Task: estimate the ωB97M-V/SMD//B3LYP-D4 with no outer waters result for aqueous-phase [Si(C4H4O6)(OH)3]− (trigonal bipyramidal, singlet, ligand bound by 1 alcohol O and 1 carboxyl O, protonated at alcohol O and carboxyl O; ligand, in any protonation state: L-tartrate).
Answer: Wiberg bond order from Si to the ligand's alcohol O 0.63, Wiberg bond order from Si to the ligand's carboxyl O 0.39, lowest Wiberg bond order from Si to hydroxide 0.63 and highest Wiberg bond order from Si to hydroxide 0.70

Task: estimate the ωB97M-V/SMD//B3LYP-D4 with no outer waters result for [Si(C6H5O7)(OH)3]2− in water (trigonal bipyramidal, singlet, ligand bound by 1 alcohol O and 1 carboxyl O, protonated at carboxyl O; ligand, in any protonation state: citrate).
Answer: Wiberg bond order from Si to the ligand's alcohol O 0.61, Wiberg bond order from Si to the ligand's carboxyl O 0.37, lowest Wiberg bond order from Si to hydroxide 0.63 and highest Wiberg bond order from Si to hydroxide 0.71